Sn3CGe2 (space group P3m1) was studied in LDA (remark: doubtful), where its density of states within about 0.2 eV of the Fermi energy equals 0.105 states/eV per atom.

Within GGA-PBE, IrRu2NiGe2 (space group P-4m2, tetragonal) is found to have a density of states within about 0.2 eV of the Fermi energy of 1.267 states/eV per atom.

the ordered Hf0.25Ti0.75N (010) surface (space group C2/m, monoclinic) (7.7 Å thick film) was studied in PW91, where its density of states within about 0.2 eV of the Fermi energy equals 0.568 states/eV per atom.

Within GGA-PBEsol, the ZrPt (001) surface (space group Cmcm, orthorhombic) (12.8 Å thick film) is found to have a density of states within about 0.2 eV of the Fermi energy of 0.717 states/eV per atom.

The (100) surface of Sc2Ni2Sn (space group P4/mbm) (7.0 Å film) was studied in LDA, where its density of states within about 0.2 eV of the Fermi energy equals 0.724 states/eV per atom.

Within GGA-PBEsol, a (111)-oriented film of CaCd3 (thickness ≈ 13 Å) (remark: doubtful) is found to have a density of states within about 0.2 eV of the Fermi energy of 0.519 states/eV per atom.

the Fe3Ni2 (100) surface (space group C2/m, monoclinic) (5.7 Å thick film) was studied in GGA-PBEsol, where its density of states within about 0.2 eV of the Fermi energy equals 1.109 states/eV per atom, its spin polarization around the Fermi energy equals -58.55 % and its maximum local spin moment equals 2.666 Bohr magnetons.

Within PW91, the W2Co2BP (010) surface (space group Pmn21, orthorhombic) (17.5 Å thick film) is found to have a density of states within about 0.2 eV of the Fermi energy of 0.753 states/eV per atom.

Within GGA-PBEsol, MoCrC2 (space group P-3m1, trigonal) is found to have a density of states within about 0.2 eV of the Fermi energy of 0.446 states/eV per atom, an average electron speed at the Fermi level of 2.988 10⁵ m/s, an arithmetic mean of the Voigt and Reuss shear moduli of 242.0 GPa, a Young's modulus (Voigt–Reuss–Hill average) of 592.7 GPa, a C11 of 578.5 GPa and a C12 of 204.3 GPa.

Within r²SCAN, the TaPtAl2 (010) surface (space group Pmc21, orthorhombic) (11.3 Å thick film) is found to have a density of states within about 0.2 eV of the Fermi energy of 0.683 states/eV per atom.

Within r²SCAN, a 2D sheet of TiSnS4 (space group P2/m, monoclinic) (thickness of 4 layers) (remark: doubtful) is found to have a density of states within about 0.2 eV of the Fermi energy of 0.097 states/eV per atom.

HfNiSi2 (space group Pmn21, orthorhombic) was studied in GGA-PBEsol, where its density of states within about 0.2 eV of the Fermi energy equals 0.281 states/eV per atom.

Within GGA-PBEsol, RhCuAl2 (space group P4/mmm, tetragonal) is found to have a density of states within about 0.2 eV of the Fermi energy of 0.297 states/eV per atom and an average electron speed at the Fermi level of 7.134 10⁵ m/s.

the L12 PtCu3 (111) surface (4.3 Å thick film) was studied in WC (remark: doubtful), where its density of states within about 0.2 eV of the Fermi energy equals 0.460 states/eV per atom.

Within GGA-PBE, CaZn2Sb2 (space group P-3m1, trigonal) (remark: doubtful) is found to have a density of states within about 0.2 eV of the Fermi energy of 0.040 states/eV per atom.

Within GGA-PBEsol, the (001) surface of MnS2 (space group Pa-3) (10.9 Å film) is found to have a density of states within about 0.2 eV of the Fermi energy of 0.760 states/eV per atom, a spin polarization around the Fermi energy of -59.88 % and a maximum local spin moment of 2.639 Bohr magnetons.

Within PBE+D3, the (110) surface of AuGa2 (space group Fm-3m) (11.0 Å film) (remark: doubtful) is found to have a density of states within about 0.2 eV of the Fermi energy of 0.370 states/eV per atom.

HfZr2N3 (space group I4/mmm) was studied in GGA-PBEsol, where its density of states within about 0.2 eV of the Fermi energy equals 0.315 states/eV per atom.

Within rev-vdW-DF2, the (100) surface of SrSi (space group Cmcm) (4.7 Å film) is found to have a density of states within about 0.2 eV of the Fermi energy of 1.217 states/eV per atom.

Within rVV10, TaVP2 (space group Imm2, orthorhombic) (remark: doubtful) is found to have a density of states within about 0.2 eV of the Fermi energy of 0.215 states/eV per atom.

Within GGA-PBE, the (11-20) surface of NiAs-type PtSb (space group P63/mmc) (8.5 Å film) is found to have a density of states within about 0.2 eV of the Fermi energy of 0.435 states/eV per atom.

the rutile vanadium(IV) oxide (100) surface (9.2 Å thick film) was studied in GGA-PBE, where its density of states within about 0.2 eV of the Fermi energy equals 0.409 states/eV per atom, its spin polarization around the Fermi energy equals 97.90 % and its maximum local spin moment equals 1.002 Bohr magnetons.

A (110)-oriented surface of V2N (divanadium nitride) (space group I41/amd, tetragonal) (5.6 Å thick film) was studied in vdW-DF2, where its density of states within about 0.2 eV of the Fermi energy equals 1.028 states/eV per atom.

Within GGA-PBEsol, a (110)-oriented surface of osbornite (titanium mononitride) (9.0 Å thick film) is found to have a density of states within about 0.2 eV of the Fermi energy of 0.379 states/eV per atom.